Simulation summary

## restructured a-SiO₂ terminated by free OH after adsorption of 4.1 HCl molecules per nm², 1.45 nm² slab cell
RPBE//r2SCAN+rVV10 results
remark: a rebuilt layer, which a real surface needn't reach; one patch of a glass that a learned potential made
ΔE_vac vs. the unmodified surface (referenced to the potential deep in the slab): 0.59 eV

## hydroxylated m-HfO₂(-111) with 2.3 terminal and 2.3 bridging OH groups per nm², band of the bend of OH bonded to two Hf (mixed with the bend of CH bonded to two C and Ru; the 2nd highest in wavenumber of 4 such; one mode per cell) at the reacting site after the step O-H* + RuCp2 → O-Ru(C5H5)* + CpH, 1.3 nm² per periodic cell
GGA-PBEsol results
remark: such values missed their lab check in r2SCAN+rVV10; the product may have lower forms
harmonic frequency ω: 995 cm⁻¹